Calculations on gaseous Zr(MeCp)2 (name: bis(methylcyclopentadienyl)zirconium) with ωB97M-V//ωB97X-D3(BJ) yield a Zr(4d) character of the hole left by vertical ionisation of 78 %, a C(2p) character of the hole left by vertical ionisation of 18 % and an RMS radius of the vertically ionized orbital of 1.8 Å.
With ωB97M-V//ωB97X-D3(BJ), we obtain for gaseous Zr(NH2)2(NMe2) (name: diamido(dimethylamido)zirconium) a Zr(4d) character of the hole left by vertical ionisation of 64 %, a Zr(5s) character of the hole left by vertical ionisation of 32 % and an RMS radius of the vertically ionized orbital of 1.7 Å.
With ωB97M-V//ωB97X-D3(BJ), we obtain for gaseous Zr(NH2)3 (name: triamidozirconium) a Zr(4d) character of the hole left by vertical ionisation of 63 %, a Zr(5s) character of the hole left by vertical ionisation of 33 % and an RMS radius of the vertically ionized orbital of 1.7 Å.